First-principles data

Within DFT-r2SCAN, YInSe2 (#160) is found to have a ΔH_f of -1.50 eV per atom. Within MACE-MPA-0+D3(BJ) (machine-learned potential), Li4CuNBrCl (#44) is found to have a ΔH_f of -1.12 eV per atom. SnTaNbO6 (#8) was studied in SevenNet-0 (machine-learned potential), where its ΔH_f equals -2.40 eV per atom. AlGaSe3 (#9) was studied in DFT-r2SCAN, where its ΔH_f equals -0.84 eV per atom. Within DFT (LDA), Ga4N3P (#6) (remark: doubtful: it includes the strain energy of another functional's geometry) is found to have a ΔH_f of -0.61 eV per atom. In2Ga5N7 (#160) was studied in DFT-r2SCAN, where its ΔH_f equals -0.42 eV per atom. Cu5InTe (#123) was studied in OFR2, where its ΔH_f equals 0.07 eV per atom. Within r2SCAN+rVV10, MoTe3S8 (R-3m) is found to have a ΔH_f of -0.17 eV per atom. ordered AgIn0.5Al0.5SSe (#5) was studied in LAK (remark: doubtful: it includes the strain energy of another functional's geometry), where its ΔH_f equals -0.76 eV per atom. Within DFT-HSE06, Sc2CO (#166) is found to have a ΔH_f of -1.97 eV per atom. Within DFT-r2SCAN, Ba2Zn2O2SeTe (#156) is found to have a ΔH_f of -1.90 eV per atom. KNaLiAlH6 (#216) was studied in DFT-r2SCAN, where its ΔH_f equals -0.32 eV per atom. LaLuZrGa2 (#119) was studied in r2SCAN+SOC, where its ΔH_f equals -0.48 eV per atom. CrGaNbVO8 (#8) was studied in DFT-r2SCAN, where its ΔH_f equals -2.45 eV per atom. Ti3WAl4 (#12) was studied in DFT-PBEsol, where its ΔH_f equals -0.32 eV per atom. ordered Sn0.125Ge0.625Si0.25 (#82) was studied in r2SCAN+SOC (remark: doubtful: it includes the strain energy of another functional's geometry), where its ΔH_f equals 0.03 eV per atom.